{"formula": "TlDy15O25 (11-1)", "sg": "P1", "xc": "DFT (r2SCAN)", "surface formation energy [J/m^2]": 1.0}
{"formula": "zinc silicon nitride (113)", "sg": "P-4m2", "xc": "DFT (r2SCAN)", "surface formation energy [J/m^2]": 2.5}
{"formula": "Na3LuF6 (sodium lutetium fluoride)", "sg": "Ia-3", "case": "(110) facet", "xc": "DFT (r2SCAN)", "surface formation energy [J/m^2]": 0.6}
{"formula": "Zr2Fe3Co", "sg": "R-3m", "case": "(20-25) surface", "xc": "DFT (r2SCAN)", "surface formation energy [J/m^2]": 2.4}
{"formula": "intermetallic TiMo2Au (102)", "sg": "P4_2/mmc", "xc": "DFT (r2SCAN)", "surface formation energy [J/m^2]": 2.3}
{"formula": "ZrCo2GaAl4", "sg": "I4/mmm", "case": "(116) surface", "xc": "DFT (r2SCAN)", "surface formation energy [J/m^2]": 1.9}
{"formula": "Sc2VO5 (scandium vanadium oxide)", "sg": "Cmc2_1", "case": "(001) facet", "xc": "r2SCAN+rVV10", "remark": "may be polar", "surface formation energy [J/m^2]": 1.1}
{"formula": "sudburyite (palladium antimonide)", "sg": "P6_3/mmc", "case": "(10-10) facet", "xc": "DFT (r2SCAN)", "surface formation energy [J/m^2]": 0.7}
{"formula": "Pt9Si2As6 (331)", "sg": "Fm-3m", "xc": "r2SCAN+rVV10", "surface formation energy [J/m^2]": 1.2}
{"formula": "Hf3Re3N (hafnium rhenium nitride)", "sg": "Fd-3m", "case": "(311) facet", "xc": "DFT (r2SCAN)", "surface formation energy [J/m^2]": 3.0}
{"formula": "intermetallic Ni3Ga2Al (010)", "sg": "P1", "case": "spin polarization neglected", "xc": "DFT (r2SCAN)", "surface formation energy [J/m^2]": 1.7}
{"formula": "B2 magnesium oxide (100)", "measured": "MgO (phase not stated): surface energy 1.2 J/m² ((100) face, 77 K, effective fracture surface energy, in liquid N2, cleavage)", "xc": "DFT (r2SCAN)", "surface formation energy [J/m^2]": 0.7}
{"formula": "HgXe35 (10-10)", "sg": "P-6m2", "xc": "r2SCAN+rVV10", "surface formation energy [J/m^2]": 0.1}
{"formula": "Na4CuSc2In3ZrS12", "sg": "C2/m", "case": "(40-5) surface", "xc": "r2SCAN+rVV10", "surface formation energy [J/m^2]": 0.5}
{"formula": "ordered SnSb0.5As0.5 (0001)", "sg": "R-3m", "xc": "r2SCAN+rVV10", "surface formation energy [J/m^2]": 0.4}
{"formula": "intermetallic RhBi4 (011)", "sg": "Fddd", "xc": "r2SCAN+rVV10", "surface formation energy [J/m^2]": 0.5}